Simulation summary

When a freestanding (0001)-oriented film of wurtzite ZnO (P63mc, 7 cation layers thick) ((2×2) cell, OH⁻(ads) on the (+) face, H⁺(ads) on the (−) face, 2 of each per 36 Å²) is calculated with r2SCAN+rVV10 (remark: not checked against measurements), the polar displacement at the film centre normalised to bulk, projected on the bulk polarisation direction is 103 %, the magnitude of the in-plane relative cation–anion displacement in the middle of the slab is 0.001 Å and the cation off-centring towards the positive face, measured relative to the anions at the film centre is 0.641 Å.